TiCoCu2 in Fmmm
functional: BEEF-vdW
theoretical bandgap: 0.00 eV

monoclinic HgK2Cl4 in C2/m, #12, (001) face, 20.6 Å film
functional: DFT-LDA
theoretical bandgap: 2.46 eV

Gd2S3-type Y2O3 in Pnma, (001) surface, 12.8 Å film
functional: HSE06 hybrid DFT
theoretical bandgap: 3.83 eV
measured: bulk Y2O3 (Ia-3): band gap 5.6 eV (approximate value)

Zr2MoAu in P4/mmm, (110) surface, 4.8 Å film
functional: HSE03+SOC
theoretical bandgap: 0.00 eV

MnAgZn in P4/nmm, (110) surface, 7.9 Å film
functional: HSE06 hybrid DFT
theoretical bandgap: 0.00 eV

Y2Pd2In, (100) film, about 8 Å thick, with Ge for the outermost Pd
functional: HSE06 hybrid DFT
theoretical bandgap: 0.00 eV

orthorhombic SnCaRb2 in Cmcm, #63
functional: LAK
theoretical bandgap: 0.00 eV

orthorhombic HgAgSI in P212121, #19, (010) face, 3.8 Å film
functional: HSE06 hybrid DFT
theoretical bandgap: 3.13 eV

Mg2TiAu3 in P4/mmm, (101) surface, 6.0 Å film
functional: optB86b-vdW+SOC
theoretical bandgap: 0.00 eV

triclinic As2SO in P-1, #2
functional: DFT-LDA
theoretical bandgap: 0.00 eV

hexagonal NbNiP2 in P63/mmc, #194, (11-20) face, 8.4 Å film
functional: HSE06 hybrid DFT
theoretical bandgap: 0.00 eV

orthorhombic Li2NaAsO4 in Pmn21, #31
functional: HISS
theoretical bandgap: 7.22 eV

monoclinic AlPt5 in C2/m, #12, (100) face, 5.7 Å film
functional: r2SCAN meta-GGA
theoretical bandgap: 0.00 eV

tetragonal LiNi2Zr2 in P4/mbm, #127
functional: DFT-LDA
theoretical bandgap: 0.00 eV

tetragonal Zr5Sc4 in I4/mmm, #139, (101) face, 8.1 Å film
functional: r2SCAN meta-GGA
theoretical bandgap: 0.00 eV

monoclinic ReMoS4 in Cm, #8
functional: r2SCAN+D3(BJ)
theoretical bandgap: 0.30 eV

tetragonal Pt4La4Sr in I4/m, #87
functional: HSE06 hybrid DFT
theoretical bandgap: 0.00 eV

Pd2Pt2SiGe in Imma
functional: HSE06 hybrid DFT
theoretical bandgap: 0.00 eV

tetragonal BiLaO2Te in I4mm, #107, (100) face, 8.1 Å film
functional: DFT (PBEsol)
theoretical bandgap: 1.37 eV

tetragonal GaIr2LaGe in P4/nmm, #129, (100) face, 12.6 Å film
functional: DFT (PBEsol)
theoretical bandgap: 0.00 eV

orthorhombic Ga5Co6Fe in Cmmm, #65, (010) face, 12.1 Å film
functional: HSE06 hybrid DFT
theoretical bandgap: 0.00 eV

tetragonal barium aluminum sulfide in P4/nbm, #125
functional: HSE06 hybrid DFT
theoretical bandgap: 4.92 eV
measured: BaAl2S4 (cubic, Pa-3): band gap 4.1 eV

orthorhombic AlInBSb3 in Imm2, #44
functional: DFT (PBEsol)
theoretical bandgap: 0.00 eV

trigonal Al2ScB3N6 in P31m, #157
functional: HSEsol
theoretical bandgap: 4.82 eV